Simulation summary

When the reaction Ru(acac)3 → C15H20O6Ru* + H* (by C-H scission; Ru(acac)3 = tris(acetylacetonato)ruthenium) at a full inhibitor layer of butanethiol (bound by BuSH → C4H9S* + ½ H2; 5.7 per nm²), less one molecule per cell, on bare (0001) face of ruthenium (cell footprint 1.57 nm², gas pressure set to 10 Pa) is calculated with transition-state theory on rev-vdW-DF2//r2SCAN+rVV10 (remark: not checked against measurements; with estimated vibrations), the Arrhenius activation energy of the reaction from the adsorbed state (250 °C) is 1.58 eV, the log10 of the rate constant of the reaction from the adsorbed state in s⁻¹ (250 °C) is -6.2 and the log10 of the reaction probability per collision (250 °C) is -19.1.

When the reaction [C3H2N2]H* + MoCl5 → [C3H2N2]MoCl4* + HCl at a full inhibitor layer of imidazole (bound by imidazole → C3H3N2* + ½ H2; 6.1 per nm²) on bare (110) face of tungsten (cell footprint 1.48 nm², gas pressure set to 10 Pa) is calculated with transition-state theory on optB88-vdW//r2SCAN+rVV10 (remark: not checked against measurements; each molecule is taken to wait as the bound ion; from a constrained structure, not a true saddle; the adsorbed precursor is ionized, so this holds only at about one per cell; with estimated vibrations), the Arrhenius activation energy of the reaction from the adsorbed state (400 °C) is 2.43 eV and the log10 of the rate constant of the reaction from the adsorbed state in s⁻¹ (400 °C) is -6.8.

We ran transition-state theory on rev-vdW-DF2//r2SCAN+rVV10 on the reaction O-H* + Si(NCO)4 → O-Si(NCO)3* + HNCO at a full inhibitor layer of (dimethylamino)trimethylsilane (bound by SiMe3(NMe2) + H* → SiC3H9* + C2H7N; 2.8 per nm²), less one molecule per cell, on amorphous SiO₂ surface bearing 4.1 OH groups per nm² (cell footprint 1.45 nm², gas pressure set to 10 Pa) (remark: not checked against measurements; one patch of a glass that a learned potential made; the slab has a lower form; with estimated vibrations) and found that its Arrhenius activation energy of the reaction from the adsorbed state (250 °C) is 1.44 eV, its log10 of the rate constant of the reaction from the adsorbed state in s⁻¹ (250 °C) is -2.8, its log10 of the reverse rate constant in s⁻¹ (250 °C) is -0.6 and its log10 of the reaction probability per collision (250 °C) is -14.5.

We ran transition-state theory on optB88-vdW//r2SCAN+rVV10 on the reaction N-H* + RuCp2 → N-Ru(C5H5)* + CpH (RuCp2 = bis(cyclopentadienyl)ruthenium) on β-Si₃N₄(0001) slab with surface densities of 6.0 nm⁻² for Cl and 6.0 nm⁻² for NH (cell footprint 1.50 nm², gas pressure set to 10 Pa) (remark: r2SCAN+rVV10 missed its lab check on sticking probabilities; a higher saddle may lie on the way) and found that its Arrhenius activation energy of the reaction from the adsorbed state (250 °C) is 4.50 eV, its log10 of the rate constant of the reaction from the adsorbed state in s⁻¹ (250 °C) is -30.7 and its log10 of the reaction probability per collision (250 °C) is -42.6.

When the reaction O-H* + Si3H8 → O-SiH2(SiH3)* + SiH4 on amorphous Al₂O₃ surface bearing 7.2 OH groups per nm² (cell footprint 1.11 nm², gas pressure set to 10 Pa) is calculated with transition-state theory on r2SCAN+rVV10 (remark: this method missed its lab check on sticking probabilities; includes a surface proton's move; one patch of a glass that a learned potential made; other bonds change too; the slab has a lower form; with estimated vibrations), the Arrhenius activation energy of the reaction from the adsorbed state (250 °C) is 1.01 eV.

We ran transition-state theory on optB88-vdW//r2SCAN+rVV10 on the reaction HfCp(NMe2)3 → Hf(C5H5)(NMe2)2* + NMe2* (HfCp(NMe2)3 = (cyclopentadienyl)tris(dimethylamido)hafnium) on adsorbate-free amorphous HfO₂ (cell footprint 1.19 nm², gas pressure set to 10 Pa) (remark: r2SCAN+rVV10 missed its lab check on sticking probabilities; crowded by its periodic images; one patch of a glass that a learned potential made) and found that its Arrhenius activation energy of the reaction from the adsorbed state (250 °C) is 0.22 eV and its log10 of the rate constant of the reaction from the adsorbed state in s⁻¹ (250 °C) is 11.5.

We ran transition-state theory on optB88-vdW//r2SCAN+rVV10 on the reaction Mo(CO)2(NO)* + H2 → Mo(CO)(NO)(H2)* + CO on TiN(111), with a full layer of O in the places of the next N, and H on one O in three, carrying the product of O-H* + Mo(MeCp)(CO)2(NO) → O-Mo(CO)2(NO)* + MeCpH (cell footprint 0.93 nm², gas pressure set to 10 Pa) (remark: not checked against measurements; a higher saddle may lie on the way) and found that its Arrhenius activation energy of the reaction from the adsorbed state (250 °C) is 1.60 eV, its log10 of the rate constant of the reaction from the adsorbed state in s⁻¹ (250 °C) is -4.7, its log10 of the reverse rate constant in s⁻¹ (250 °C) is 6.5 and its log10 of the reaction probability per collision (250 °C) is -17.2.

When the reaction MoO2(acac)* + H2 → MoHO2* + Hacac on Cu2O(100) with 5.6 bridging OH per nm² (a model of copper's native oxide), carrying the product of O-H* + MoO2(acac)2 → O-MoO2(acac)* + Hacac (cell footprint 1.43 nm², gas pressure set to 10 Pa) is calculated with transition-state theory on r2SCAN+rVV10 (remark: not checked against measurements; the precursor's own reaction is doubtful), the Arrhenius activation energy of the reaction from the adsorbed state (250 °C) is 1.17 eV, the log10 of the prefactor of the reaction from the adsorbed state in s⁻¹ (250 °C) is 11.1, the log10 of the rate constant of the reaction from the adsorbed state in s⁻¹ (250 °C) is -0.2, the log10 of the reverse rate constant in s⁻¹ (250 °C) is 9.3, the Arrhenius activation energy of desorption of the gaseous product (250 °C) is 0.82 eV and the log10 of the prefactor of desorption of the gaseous product in s⁻¹ (250 °C) is 18.1.

We ran transition-state theory on r2SCAN+rVV10 on the reaction MoCl5 → MoCl4* + Cl* at a full inhibitor layer of acetylacetone (enol) (bound by Hacac + OH* → C5H7O2* + H2O; 2.5 per nm²), less one molecule per cell, on native-oxide model for ruthenium consisting of a disordered RuO₂ layer on Ru(0001) with 3.8 OH per square nanometre (cell footprint 1.57 nm², gas pressure set to 10 Pa) (remark: not checked against measurements; one patch of a glass that a learned potential made; with estimated vibrations) and found that its Arrhenius activation energy of the reaction from the adsorbed state (400 °C) is 0.80 eV, its log10 of the prefactor of the reaction from the adsorbed state in s⁻¹ (400 °C) is 13.2, its log10 of the rate constant of the reaction from the adsorbed state in s⁻¹ (400 °C) is 7.2 and its log10 of the forward rate per site in s⁻¹, ignoring the reverse reaction (400 °C) is 4.1.

When the reaction O-H* + HfCp2Cl2 → O-Hf(C5H5)Cl2* + CpH (HfCp2Cl2 = dichlorobis(cyclopentadienyl)hafnium) on hydroxylated monoclinic ZrO₂(1̄11) with 4.5 bridging OH nm⁻² (cell footprint 1.33 nm², gas pressure set to 10 Pa) is calculated with transition-state theory on rev-vdW-DF2//r2SCAN+rVV10 (remark: this method missed its lab check on sticking probabilities; a higher saddle may lie on the way; a lower path may exist; includes a rearrangement of the surface; other bonds change too), the Arrhenius activation energy of the reaction from the adsorbed state (250 °C) is 0.99 eV and the log10 of the rate constant of the reaction from the adsorbed state in s⁻¹ (250 °C) is 4.1.

When the reaction Si-H* + Hf(NEtMe)4 → Si-Hf(NEtMe)3* + HNEtMe (Hf(NEtMe)4 = tetrakis(ethylmethylamido)hafnium) on 4H-SiC(0001), with one H on each top Si atom (1.56 nm² cell, gas at 10 Pa) is calculated with transition-state theory on ωB97M-V//r2SCAN+rVV10 (remark: r2SCAN+rVV10 missed its lab check on sticking probabilities; a lower path may exist; on the hexagonally stacked one of this polytype's two terraces; the saddle may be that of another motion), the Arrhenius activation energy of the reaction from the adsorbed state (250 °C) is 1.70 eV, the log10 of the rate constant of the reaction from the adsorbed state in s⁻¹ (250 °C) is -6.3, the log10 of the reverse rate constant in s⁻¹ (250 °C) is 2.2 and the log10 of the reaction probability per collision (250 °C) is -18.4.

When the reaction N-H* + Ru(EtCp)2 → N-Ru(EtCp)* + EtCpH (Ru(EtCp)2 = bis(ethylcyclopentadienyl)ruthenium) at a full inhibitor layer of (dimethylamino)trimethylsilane (bound by SiMe3(NMe2) + H* → SiC3H9* + C2H7N; 2.5 per nm²) on a-Si₂N₂O surface with 1.7 NH₂ nm⁻², 3.4 OH nm⁻² and 3.4 NH nm⁻² (cell footprint 1.18 nm², gas pressure set to 10 Pa) is calculated with transition-state theory on ωB97M-V//r2SCAN+rVV10 (remark: not checked against measurements; a higher saddle may lie on the way; from a constrained structure, not a true saddle; its edge-sharing tetrahedra may be unusually reactive; one patch of a glass that a learned potential made; the slab has a lower form; with estimated vibrations), the Arrhenius activation energy of the reaction from the adsorbed state (250 °C) is 3.49 eV, the log10 of the rate constant of the reaction from the adsorbed state in s⁻¹ (250 °C) is -20.8, the log10 of the reverse rate constant in s⁻¹ (250 °C) is 11.0 and the log10 of the reaction probability per collision (250 °C) is -32.6.